First-principles data

Crystal & Symmetry & Theory & Result \\
\hline
Cr1 Li1 P2 S7 & No. 5 & r2SCAN+rVV10 shifted to the HSE06 gap & refractive index at 589 nm (nearly perpendicular to the ab plane) 2.13; refractive index at 589 nm (along b) 2.32; refractive index at 589 nm (at 3° from a) 2.37 \\
RaAuF6 & P-1 & r2SCAN shifted to the HSE06 gap & refractive index at 589 nm (at 39° from b) 1.77; refractive index at 589 nm (perpendicular to the bc plane) 1.80; refractive index at 589 nm (at 45° from c) 2.02 \\
Ba4AsTe2Cl & P2/m & r2SCAN+rVV10 shifted to the HSE06 gap & refractive index at 589 nm (at 51° from a) 2.57; refractive index at 589 nm (along b) 2.58; refractive index at 589 nm (at 32° from c) 2.80 \\
Cs1 Hg1 Sc1 Se3 & No. 63 & r2SCAN+rVV10 shifted to the HSE06 gap & refractive index at 589 nm (along a) 2.90; refractive index at 589 nm (along b) 2.56; refractive index at 589 nm (along c) 3.09 \\
K$_2$Mn$_3$(SO$_4$)$_3$(OH)$_2$·2H$_2$O & No. 36 & r2SCAN+U shifted to the HSE06 gap & refractive index at 589 nm (along a) 1.61; refractive index at 589 nm (along b) 1.60; refractive index at 589 nm (along c) 1.61 \\
CaSe2 & C2/c & r2SCAN+rVV10 shifted to the HSE06 gap & refractive index at 589 nm (perpendicular to the ab plane) 2.32; refractive index at 589 nm (along b) 3.28; refractive index at 589 nm (along a) 6.03 \\
Cl2 F2 Fe1 Rb2 & No. 12 & r2SCAN+U shifted to the HSE06 gap & refractive index at 589 nm (at 13° from a) 1.60; refractive index at 589 nm (at 17° from c) 1.64; refractive index at 589 nm (along b) 1.66 \\
Eu1 O8 P2 Rb3 & No. 164 & r2SCAN shifted to the HSE06 gap & refractive index at 589 nm (across c) 1.73; refractive index at 589 nm (along c) 1.72 \\